{"compound": "HfO2(-111) (monoclinic, fluorinated, F coverage 18.3 nm⁻²)", "system": "surface Hf atom (bonded to 5 F and 2 O, and to O of the adsorbate; 1.0 Å below the adsorbate-free surface's top heavy atom) beside intact adsorbed SiMe3(OMe), coverage 0.76 per nm²", "method": "HSE06 ΔSCF on r2SCAN+rVV10 geometries", "remark": "its lab check passed, but had no case like this; the surface is metastable, as it has a lower form; its calibration, in a metal, may not carry over; a bond of the surface opens; less sure, as electrons probably drifted into a level that the hole pulls down; less sure for a transition metal in a compound", "Hf 4f7/2 binding energy (referenced to the vacuum level of the adsorbate-free surface, calibrated to one measured line) [eV]": 26.00}